{"compound": "TiCu2Na4GeO8", "space_group": "P-1, triclinic", "method": "r²SCAN+U", "remark": "the magnetic order is undecided", "largest atomic magnetic moment [μ_B]": 0.69, "magnetization [T]": 0.14, "energy of the lowest non-ferromagnetic order relative to the ferromagnetic state [meV per magnetic atom]": 0.0}